HISS predicts that a (1 0 1)-oriented surface of Ta2Ge [I4/mcm, #140] (10.0 Å thick layer) has a work function of 4.04 eV.
AM05 gives V3RuTe6 [R-3] (remark: not the ground state; doubtful: it includes the strain energy of another functional's geometry) an energy of mixing from Ru2Te3 and V2Te3 in the R-3 structure of 1.822 meV/atom.
SevenNet-l3i5 (machine-learned potential) predicts that Bi substituting for Te (site 2 of 3) in Zn4STe3 [P3m1] (1 in 12) has a substitution energy of 1.54 eV.
DFT (r2SCAN) predicts that a (11-20)-oriented surface of ordered Hf0.5Ti0.5Pd2Al [P-6m2, #187] (8.4 Å thick layer) has a work function of 4.47 eV.
PBEsol+SOC gives Mg4Ce2PtNi [Pm, #6] (remark: doubtful: the average over energy may be far from the value at the Fermi level itself, and can even change the other way) a density of states within about 0.4 eV of the Fermi level of 2.302 states/eV per atom.
DFT-LDA predicts that Ru substituting for Co in TaCo2Al [Fm-3m] (1 in 16) (remark: doubtful: it includes the strain energy of another functional's geometry) has a substitution energy of -0.11 eV.
In the lab, SrTiO3 (Pm-3m) shows a longitudinal speed of sound of 8.03 km/s (perovskite structure, polycrystal), a transverse speed of sound of 4.77 km/s (perovskite, isotropic aggregate value) and a Debye temperature of 490 K. DFT (r2SCAN) gives cubic perovskite strontium titanium trioxide a longitudinal speed of sound in a polycrystal of 8.328 km/s, a transverse speed of sound in a polycrystal of 4.888 km/s and an elastic Debye temperature of 704.9 K.
hybrid DFT (HSE06) gives a neutral Pt vacancy (8-fold site) in Nb4Pt5Ge5 [C2] (28-atom cell) a calculated widest gap near the Fermi level of 0.936 eV and a calculated gap between filled and empty levels of 0.936 eV.
DFT (PBEsol) predicts that Co2CuAl2 [I4/mmm, #139] has a lattice constant a of 2.822 Å, a lattice constant c of 14.88 Å, a density of 6.598 g/cm³, a mean distance to the nearest neighbour of 2.463 Å and a shortest distance between two atoms of 2.430 Å.
HSE12s predicts that the (010) surface of PdAu2Sn4 [C2/m] (8.3 Å film) (remark: doubtful: it includes the strain energy of another functional's geometry) has a surface energy of 0.79 J/m².
DFT (r2SCAN) gives a (1 1 0)-oriented surface of Fe4PtPd2Ni3 [P4mm, #99] (3.7 Å thick layer) a net magnetic moment of 1.65 μB per atom.
DFT (PBEsol) gives Co substituting for Zn (site 2 of 5) in ZnS [Cm] (1 in 15) a substitution energy of 1.67 eV.
DFT (r2SCAN) gives the (010) surface of CuCd2GaS4 [Cm] (5.8 Å film) a mean distance to the nearest neighbour of 2.298 Å, a distance between the film's outermost nuclei of 4.630 Å and a shortest distance between two atoms of 2.194 Å.
DFT (r2SCAN) gives a (0 0 1)-oriented surface of Al2VO5 [Cmcm, #63] (9.6 Å thick layer) a mean distance to the nearest neighbour of 1.787 Å, a distance between the film's outermost nuclei of 7.686 Å and a shortest distance between two atoms of 1.671 Å.
PET-OMat-S (machine-learned potential) predicts that Mo4CoGaSe2S6 [R3m] has a transverse speed of sound in a polycrystal of 2.783 km/s and an elastic Debye temperature of 353.6 K.
DFT (r2SCAN) gives a (1 1 0)-oriented surface of ordered CuS0.5Te0.5 [I-42d, #122] (7.7 Å thick layer) a surface energy of 0.45 J/m².
HISS predicts that a (0 0 1)-oriented surface of BaTeS3 [Pnma, #62] (5.5 Å thick layer) has an electron affinity of 2.32 eV.
DFT (r2SCAN) gives the (110) surface of V2CoPd [P4/mmm] (5.5 Å film) a work function of 4.45 eV.
optB88-vdW gives Nb substituting for Si in thortveitite (Sc2Si2O7) [C2/m] (1 in 8) a calculated widest gap near the Fermi level of 3.801 eV and a calculated gap between filled and empty levels of 0.327 eV.
PBEsol+DMFT gives a (1 1 0)-oriented surface of IrCo2Ni2Al5 [P4mm, #99] (8.2 Å thick layer) a largest lasting moment of a d shell in the paramagnet of 0.388 μB, a largest instantaneous moment of a d shell of 1.426 μB and a mass enhancement of the quasiparticles of 1.422.
hybrid DFT (HSE06) predicts that a (110) film of MgMnRhPt (about 9 Å thick) has a work function of 4.24 eV.
DFT (PBEsol) predicts that NbMoSi [Pnma, #62] has a density of states within about 0.4 eV of the Fermi level of 0.675 states/eV per atom, a shear modulus (Hill average) of 101.9 GPa, a Young's modulus (Hill average) of 266.1 GPa, a Poisson's ratio (Hill average) of 0.306, a longitudinal speed of sound in a polycrystal of 6.796 km/s and a transverse speed of sound in a polycrystal of 3.593 km/s.
LAK gives a neutral Sc vacancy in Mg7Sc [Fm-3m, #225] (Sc-rich limit, 64-atom supercell) (remark: doubtful: it includes the strain energy of another functional's geometry) a formation energy of 1.19 eV.
DFT (r2SCAN) gives a (0 1 0)-oriented surface of In2AlSb3 [Cm, #8] (5.8 Å thick layer) a work function of 4.33 eV.